Calculated properties

According to DFT-r2SCAN, tetragonal Zr$_{2}$PdZn (I4/mmm) has a principal component of the electric field gradient at the zirconium site of -1.74 ×10²¹ V/m², an EFG asymmetry parameter η at the Zr site of 0.00, an unsigned quadrupole coupling constant (QCC) of Zr of 7.42 MHz, a highest pure quadrupole resonance frequency of zirconium of 2.23 MHz, a principal component of the electric field gradient at the palladium site of -1.18 ×10²¹ V/m² and an EFG asymmetry parameter η at the Pd site of 0.00.
According to DFT-r2SCAN, tetragonal Ti$_{4}$CoGa (P4/mcc) has a Ti 3d PDOS at E$_{F}$ (states/eV/Ti atom) of 1.34, a Co 3d PDOS at E$_{F}$ (states/eV/Co atom) of 0.65, a Ga 4s PDOS at E$_{F}$ (states/eV/Ga atom) of 0.024 and a Ga 4p PDOS at E$_{F}$ (states/eV/Ga atom) of 0.33.
At the r²SCAN+rVV10 level, KNa5P2 (Immm) shows an E above hull of 63 meV atom⁻¹, a cohesive energy per atom of 2.10 eV/atom and a density of 1.56 g cm⁻³.
According to DFT-r2SCAN, Mg4IrAu2 (R-3m) has a mean net atomic charge of Mg from Bader analysis of 1.58 e, a mean net atomic charge of Ir from Bader analysis of -1.98 e and a mean net atomic charge of Au from Bader analysis of -2.17 e.
According to r²SCAN+rVV10, orthorhombic Cs$_{7}$TaP$_{4}$ (Pmn2$_{1}$) has a mean net atomic charge of Cs from Bader analysis of 0.69 e, a mean net atomic charge of Ta from Bader analysis of 1.56 e and a mean net atomic charge of P from Bader analysis of -1.59 e.
According to DFT-r2SCAN, La2Y3Sn4 (P21/c) has a tin 5s occupation number per atom of 1.4, a barycentre of the filled part of the Sn 5s band referenced to the Fermi energy of -7.13 eV, a tin 5p occupation number per atom of 3.1 and a barycentre of the filled part of the Sn 5p band referenced to the Fermi energy of -1.80 eV.
According to DFT-r2SCAN, SrAuScSe3 (Pnma) has a principal component of the electric field gradient at the strontium site of 2.83 ×10²¹ V/m², an EFG asymmetry parameter η at the Sr site of 0.20, an unsigned quadrupole coupling constant (QCC) of Sr of 20.9 MHz, a highest pure quadrupole resonance frequency of strontium of 3.47 MHz, a principal component of the electric field gradient at the scandium site of -1.40 ×10²¹ V/m² and an EFG asymmetry parameter η at the Sc site of 0.58.
According to r²SCAN+rVV10 shifted to the HSE06 gap, Cd3AsBrCl2 (Pm) has a computed absorption onset relative to the band gap of 0.09 eV, an energy at which direct absorption first reaches 10 per micrometre of 2.97 eV, an absorption coefficient at 589 nm from direct transitions of 1.9 per μm and an ideal solar conversion efficiency of a 0.5 micron thick PV cell without phonon-assisted absorption of 24.0 %.